Compound & Case & Method & Rh–O separation for the bond that undergoes scission in the reaction [angstrom] & Rhodium-oxygen bond order from Mayer analysis for the bond that the reaction breaks & H–Si separation for the bond that undergoes scission in the reaction [angstrom] & Hydrogen-silicon bond order from Mayer analysis for the bond that the reaction breaks & Rh-Si bond distance (bond that forms during the reaction) [angstrom] & Rh–Si Mayer BO (bond made in the reaction) \\
\hline
transition state of the gas-phase silylation Rh(hfac)(CO)2 + SiHCl3 → Rh(SiCl3)(CO)2 + Hhfac & singlet path, step 1 of 2; Hhfac: hexafluoroacetylacetone (enol), hfac: hexafluoroacetylacetonate & ωB97X-D3(BJ) & 2.04 & 0.70 & 1.58 & 0.61 & 2.54 & 0.51 \\